formula	symmetry	system	theory	remark	result	lab value
KLi2F3	Immm	-	DD-RSH-CAM	-	calculated smallest direct gap 13.88 eV	-
tetragonal BaCuInSi2	#119	-	HSE	-	formation energy -0.24 eV/atom	-
cubic ScZrRuPt	#216	-	r²SCAN	-	density of states within about 0.2 eV of the Fermi level 0.702 states/eV per atom; mean Fermi velocity 4.614 10⁵ m/s	-
Xe	P63/mmc	at 4.5 GPa	r²SCAN+D3(BJ)	without LO-TO splitting	highest zone-center phonon 102 cm-1	-
Pd3PtAg2S6	P-3m1	-	r²SCAN	-	lowest optical phonon at the zone centre (negative if imaginary) 54.43 cm⁻¹	-
cubic ZnGa7	#225	-	GGA-PBEsol	-	density 6.663 g/cm³; mean distance to the nearest neighbour 2.900 Å; lattice constant a 8.202 Å; mean distance from the Zn site to its 12 nearest neighbours 2.900 Å	-
rhombohedral Be3MgSeTe3	#160	-	HSE	-	volume 23.5 Å³/atom	-
Ta2O5	Cmmm	+2% biaxial strain in the (001) plane	GGA-PBEsol	-	lattice constant a 3.922 Å; lattice constant b 13.28 Å; lattice constant c 3.857 Å; density 7.306 g/cm³; mean distance to the nearest neighbour 1.959 Å; shortest distance from Ta to its first shell of neighbours 1.929 Å	unstrained Ta2O5 (α (tetragonal)): density = 8.37 g/cm³ (296 K)
Mg2In2O5	R3m	-	DD-r²SCANH	-	calculated band gap 4.10 eV	-
tetragonal LuSc3S4F4	#107	+2.25% biaxial strain in the (110) plane	r²SCAN+SOC	-	energy relative to the unstrained cell 7.942 meV/atom; mean in-plane stress, positive in tension 3.724 GPa	-
rhombohedral AgSn2Sb	#160	-	r²SCAN+SOC	doubtful: it includes the strain energy of another functional's geometry	formation energy 0.17 eV/atom	-
InTe	Fm-3m	-	GGA-PBEsol	without LO-TO splitting	highest zone-center phonon 90 cm-1	-
trigonal RbKZn2As2	#164	-	WC	-	hole mass (harmonic mean over directions) 0.070 m_e	-
monoclinic CdHg2ZnTe2S2	#8	-	LDA	doubtful: it includes the strain energy of another functional's geometry	formation energy -0.33 eV/atom	-
orthorhombic HfZrCoNi	#38	-	r²SCAN	-	longest distance from Zr to its first shell of neighbours 2.716 Å	-
hexagonal VCrIr3Fe3	#187	-	PBEsol+SOC	doubtful	magnetic moment 0.47 μB/atom	-
Mg3Zn4S5Se2	R3m	+1.2% shear strain between [0001] and [11-20]	GGA-PBEsol	-	lowest optical phonon at the zone centre (negative if imaginary) 27.15 cm⁻¹	-
trigonal Sc2InGaO6	#164	-	HSE	-	calculated band gap 3.75 eV	-
Ta3Mo	P4/nmm	-	r²SCAN	-	volume 17.3 Å³/atom	-
Ca2Pd3Si	R-3m	-	PET-OMat-S (machine-learned potential)	-	elastic constant C44 19.93 GPa; Poisson's ratio (Hill average) 0.333; longitudinal speed of sound in a polycrystal 4.607 km/s; transverse speed of sound in a polycrystal 2.306 km/s; elastic Debye temperature 290.8 K	-
hexagonal WMoCrC3	#174	-	GGA-PBEsol	-	density of states within about 0.2 eV of the Fermi level 0.234 states/eV per atom; shear modulus (Hill average) 261.8 GPa; Young's modulus (Hill average) 636.8 GPa; elastic constant C11 655.6 GPa; elastic constant C12 224.2 GPa; elastic constant C13 181.2 GPa	-
orthorhombic Hf3TeSe	#63	-	r²SCAN+rVV10	doubtful: it includes the strain energy of another functional's geometry	energy of mixing from Hf3Te2 and Hf3Se2 in the I4/mmm structure 10.34 meV/atom	-
hexagonal La2TeSeH2	#187	-	PET-OMat-S (machine-learned potential)	-	shear modulus (Hill average) 41.02 GPa; Young's modulus (Hill average) 101.0 GPa; elastic constant C11 119.9 GPa; elastic constant C12 39.14 GPa; elastic constant C13 35.80 GPa; elastic constant C33 105.5 GPa	-
trigonal KScS2	#164	-	PET-MAD-S 1.6+D3(BJ) (machine-learned potential)	-	elastic constant C44 29.41 GPa; Poisson's ratio (Hill average) 0.231; longitudinal speed of sound in a polycrystal 6.016 km/s; transverse speed of sound in a polycrystal 3.560 km/s; elastic Debye temperature 414.1 K	-